Simulation summary

ordered Hf0.75Ti0.25As in P3m1, trigonal, (11-20) facet, 7.4 Å thick layer | PET-OMat-S (machine-learned potential) | surface energy 1.31 J/m²
Mg2YSi2 in P2/m, Sn substituting for Si, 1 in 12 | HSE06 (remark: doubtful: it includes the strain energy of another functional's geometry) | substitution energy 0.50 eV
Ta6Nb in C2/m, monoclinic | HSE06 (remark: doubtful: it includes the strain energy of another functional's geometry) | energy of formation -0.01 eV per atom
MoAl5 in R-3c, rhombohedral, Zr_Mo, 1 of 8 replaced | BEEF-vdW | substitution energy 0.09 eV
Ti2NbRu6Al3 in C2/m, neutral Ti-on-Ru antisite (next to 4 Al, 1 Nb and 3 Ti), 24-atom cell, from the pure elements | HSE06 (remark: doubtful: it includes the strain energy of another functional's geometry) | defect formation energy 0.83 eV
CaSe2O5 in C2/c, monoclinic, (001) facet, 10.7 Å thick layer | BEEF-vdW | ionization potential 6.79 eV
SnS in P4/nmm, (001) surface, 11.5 Å film | GGA-PBEsol | mean distance to the nearest neighbour 2.577 Å | distance between the film's outermost nuclei 8.834 Å | shortest distance between two atoms 2.575 Å
Na2NiVF7 in Imma, orthorhombic, Va_F^× (next to 1 V), 44-atom simulation cell | r2SCAN+rVV10 (remark: not the ground state) | net spin moment of the cell 17 μB | largest spin moment on one atom 2.111 μB